DFT results

## LaFeCN (P4/nmm)
DFT (r2SCAN) results
volume per atom: 12.2 Å^3/atom

## Sc2ZrAlC (P4/mmm)
DFT (LDA) results
density of electronic states g(E) within roughly 0.4 eV on either side of the Fermi level: 0.413 states/eV per atom

## In2Te4S (C2/m)
rev-vdW-DF2 results
m$_h$* (harmonic average over directions): 0.257 m0

## Ir2Co (C2/m)
MACE-MPA-0 (machine-learned potential) results
volume per atom: 13.4 Å^3/atom

## CsCeS$_2$ (R$\bar{3}$m)
PBE0 results
theoretical highest occupied to lowest unoccupied eigenvalue gap: 3.089 eV
highest spin magnetic moment among all atomic sites: 0.983 μB

## La$_2$Ru$_3$Co (R$\bar{3}$m), Ba-on-La substitution, 1 in 8
DFT (r2SCAN) results
a: 5.396 angstrom
c-axis lattice parameter: 13.29 angstrom
mean distance between the dopant and its 16 nearest neighbours: 3.249 angstrom
change in average atomic volume: 1.137 %

## CsRbTeSe (P3m1), Sb substituting for Te, 1 in 9
hybrid DFT (HSE06) results
ΔE$_{sub}$: 1.53 eV

## AlB2-type TaB2 (P6/mmm), Te substituting for B, 1 in 16
vdW-DF3-opt1 results
remark: doubtful: it includes the strain energy of another functional's geometry
ΔE$_{sub}$: 10.67 eV

## B2 VRu (Pm$\bar{3}$m)
PBEsol+DMFT results
largest long-lived d-shell local moment in the paramagnetic state: 0.451 μB
maximum instantaneous local moment of a d shell: 1.888 μB

## delta-Al$_3$Ni$_2$, Sn-on-Al substitution (11-fold site), 1 in 18
DFT (PBEsol) results
ΔE$_{sub}$: 0.54 eV

## Sr$_3$GeO$_5$ (I4/mcm)
DD-PBE0 results
theoretical max. energy gap near E$_F$: 5.488 eV
theoretical highest occupied to lowest unoccupied eigenvalue gap: 5.488 eV

## ThAu$_2$Si$_2$ (I4/mmm), (100) surface plane, 4.3 Å film
MS0 results
remark: doubtful: it includes the strain energy of another functional's geometry
γ$_{surf}$: 1.24 J/m2

## Fe6CrMo2Mn3 (Immm)
GAM results
remark: doubtful: it includes the strain energy of another functional's geometry
formation energy from the elements: 0.30 eV/atom

## Ta$_4$Nb$_3$W (P4/mmm), neutral missing Ta atom (14-fold site), 32-atom cell
DFT (r2SCAN) results
density of electronic states g(E) within roughly 0.4 eV on either side of the Fermi level: 1.213 states/eV per atom

## CaSnGeP$_2$ (R3m)
BEEF-vdW results
volume per atom: 23.9 Å^3/atom

## Ti$_5$N$_2$ (P$\bar{1}$), neutral missing Ti atom (site 1 of 3), 28-atom cell
DFT (PBEsol) results
density of electronic states g(E) within roughly 0.4 eV on either side of the Fermi level: 0.829 states/eV per atom

## SiGeBi$_6$O$_{14}$ (C2)
SevenNet-l3i5 (machine-learned potential) results
volume per atom: 13.8 Å^3/atom

## ordered Hg$_{0.75}$Zn$_{0.25}$Te (Pc)
DFT (LDA) results
formation energy from the elements: -0.13 eV/atom

## Pd$_4$Au$_5$ (I4/mmm), (100) surface plane, 8.5 Å film
DFT (LDA) results
density of electronic states g(E) within roughly 0.2 eV on either side of the Fermi level: 0.852 states/eV per atom

## Lu$_4$Sc$_2$Zn$_5$Si (Cm)
DFT (r2SCAN) results
formation energy from the elements: -0.44 eV/atom

## Ta$_5$NbN$_3$ (R3), neutral missing N atom, 36-atom cell, from the pure elements
hybrid DFT (HSE06) results
remark: doubtful: it includes the strain energy of another functional's geometry
ΔE$_f$: 2.24 eV

## Sc$_5$Sb$_4$Se (I4/m)
MS0 results
density of electronic states g(E) within roughly 0.4 eV on either side of the Fermi level: 0.269 states/eV per atom

## TaWSi4 (P4/mmm), (110) surface, 4.6 Å film
DFT (LDA) results
E$_{vac}$ − E$_F$: 4.92 eV

## Pd$_5$SnSe (P4/mmm), Pb-on-Sn substitution, 1 in 4
rev-vdW-DF2 results
density of electronic states g(E) within roughly 0.4 eV on either side of the Fermi level: 0.585 states/eV per atom